First-principles data

G0W0 with spin-orbit coupling run on wurtsalt ZnZrN2 finished: calculated E_gap = 3.1 eV